DFT results

At the HSE06 level, tetragonal YNi2Cu4 (I4/mmm) (remark: without LO-TO splitting) shows a top zone-centre optical mode of 267 cm⁻¹.
At the LDA level, monoclinic Tl2SnHg2Te4 (C2/m) (remark: without LO-TO splitting) shows a top zone-centre optical mode of 134 cm⁻¹.
According to SevenNet-l3i5 (machine-learned potential), NiZnAs (P4/nmm) (remark: without LO-TO splitting) has a top zone-centre optical mode of 258 cm⁻¹.
According to HSE06, orthorhombic In4GaP4As (Imm2) (remark: without LO-TO splitting) has a top zone-centre optical mode of 349 cm⁻¹.
According to PET-OMat-S (machine-learned potential), rhombohedral Ba2LaRuO6 (R-3) (uniaxially strained by +1% along [11-20]) (remark: not the ground state; without LO-TO splitting) has a top zone-centre optical mode of 701 cm⁻¹.
At the PBEsol level, orthorhombic LaNi4Ga (Cmmm) (remark: without LO-TO splitting) shows a top zone-centre optical mode of 289 cm⁻¹.
According to GFN1-xTB (tight binding), orthorhombic Si4GeSn3 (Pmm2) (+1.6% isotropic strain within the (010) plane) (remark: without LO-TO splitting) has a top zone-centre optical mode of 466 cm⁻¹.
At the r²SCAN level, orthorhombic Hg3MgSeTe3 (Pmm2) (remark: without LO-TO splitting) shows a top zone-centre optical mode of 253 cm⁻¹.
According to r²SCAN, tetragonal V6Zn2C (I4/mmm) (remark: without LO-TO splitting) has a top zone-centre optical mode of 726 cm⁻¹.
At the r²SCAN level, monoclinic Pb3Sn2HgTe6 (C2/m) (remark: without LO-TO splitting) shows a top zone-centre optical mode of 111 cm⁻¹.
At the PET-MAD-S 1.6 (machine-learned potential) level, A15 Ta3Sb (remark: without LO-TO splitting) shows a top zone-centre optical mode of 204 cm⁻¹.
According to PET-OMat-S (machine-learned potential), Cu3AsS4 (P-43m) (remark: without LO-TO splitting) has a top zone-centre optical mode of 310 cm⁻¹.